First-principles data

non-crystalline InGaZnO₄, O atom (of a hydroxyl; neighbours Ga at 1.87 Å (which has 4 O), Zn at 2.09 Å (4 O), Zn at 2.09 Å (4 O); H at 1.000 Å; 1.0 Å from the defect) at interstitial H (charge +1; as a hydroxyl; nearest metals Ga at 2.5 Å, Zn at 2.5 Å, Zn at 2.5 Å, Zn at 2.6 Å and Ga at 3.0 Å) | r2SCAN with a full core hole (remark: such values missed their lab check; a learned potential made the glass) | shift of the onset of the O K-edge absorption (relative to the same atom without the defect) 2.31 eV | shift of the centroid of the O K-edge absorption (relative to the same atom without the defect) 1.08 eV